Simulation summary

crystal; space group; case; functional; computed Eg [eV]
cubic SrSiCl6; #225; constrained to the BaSiCl6 lattice; TASK; 4.41
LuOBiS2; P4/nmm; -; HSE06+D3(BJ); 1.16
Hg2PoTe; P4/mmm; +3% uniaxial strain along [110], other dimensions held; DFT (PBEsol); 0.00
C4H10; P21/c; at 2 GPa; GLLB-SC; 11.33